DFT results

Crystal, Symmetry, Method, Al-site bond length averaged over the 10 nearest neighbours [Å]
Sr2MgAl3, Cm, r2SCAN, 3.238